## InB2Sb3 [#156], pressurized to 1.5 GPa
PET-MAD-S 1.6 (machine-learned potential) results
V/N: 22.3 A^3/atom